{"formula": "H-terminated Si0.5Ge0.5(001)-(2×1), pseudomorphically strained to Si (−2.0%)", "case": "reaction H* + H* → H2(g) (recombinative desorption) at the two atoms of one dimer (Si-H and Ge-H), 2.36 nm² surface cell", "xc": "transition-state theory on RPBE//r2SCAN+rVV10", "remark": "r2SCAN+rVV10 missed its lab check on barriers; a higher saddle may lie on the way; one random arrangement of the alloy; other bonds change too; the surface rearranged as it relaxed", "log k (base 10, s⁻¹), 400 °C": -1.0, "log k (base 10, s⁻¹), 600 °C": 2.3, "log k (base 10, s⁻¹), 800 °C": 4.4, "log k (base 10, s⁻¹), 1000 °C": 5.9}
{"formula": "β-Si3N4(0001) with 6.0 surface NH2 and 6.0 surface NH species per square nanometre", "case": "reaction N-H* + N-Hf(NH2)3* → (N)2Hf(NH2)2* + NH3 (condensation; following N-H* + HfCl4 → N-HfCl3* + HCl and then N-HfCl3* + NH3 → N-HfCl2(NH2)* + HCl and then N-HfCl2(NH2)* + NH3 → N-HfCl(NH2)2* + HCl and then N-HfCl(NH2)2* + NH3 → N-Hf(NH2)3* + HCl; the grafted Hf is bonded to one N and two NH2 of the surface), 1.50 nm² surface cell", "xc": "transition-state theory on r2SCAN+rVV10", "remark": "not checked against measurements", "log k (base 10, s⁻¹), 100 °C": 10.5, "log k (base 10, s⁻¹), 200 °C": 11.0, "log k (base 10, s⁻¹), 300 °C": 11.4, "log k (base 10, s⁻¹), 400 °C": 11.6}
{"formula": "Si(001)-(2×1):H surface, apart from the reacting sites", "case": "reaction SiCl4(g) → SiCl3* + Cl* (dissociative adsorption) at the two atoms of one dimer (bare Si and bare Si), 2.36 nm² surface cell", "xc": "transition-state theory on rev-vdW-DF2//r2SCAN+rVV10", "remark": "r2SCAN+rVV10 missed its lab check on barriers", "log10 of the rate constant in s⁻¹ from the adsorbed state at 800 °C": 10.6, "log10 of the rate constant in s⁻¹ from the adsorbed state at 1000 °C": 10.8}
{"formula": "hydroxylated α-Al2O3(0001), with 15.3 bridging OH per nm²", "case": "reaction O-H* + O-InMe2* → (O)2InMe* + CH4 (later ligand exchange; following O-H* + InMe3 → O-InMe2* + CH4; the grafted In is bonded to one O and one OH of the surface), 1.37 nm² cell", "xc": "transition-state theory on RPBE//r2SCAN+rVV10", "remark": "r2SCAN+rVV10 missed its lab check on barriers", "log k (base 10, s⁻¹), 100 °C": -0.8, "log k (base 10, s⁻¹), 200 °C": 2.1, "log k (base 10, s⁻¹), 300 °C": 4.0, "log k (base 10, s⁻¹), 400 °C": 5.3}